| formula | symmetry | system | functional | remark | p-projected spin magnetization within the atom's PAW sphere [electrons] |
|---|---|---|---|---|---|
| α-quartz silica | P3$_2$21 | Va$_{\mathrm{Si}}$, charge -1, spin 1/2, about C1 symmetry, nucleus: O with 1 O at 1.44 Å and 1 Si at 1.64 Å, 2.62 Å from the atom with the most spin | HSE06 | this charge is never the stable one | 0.039 |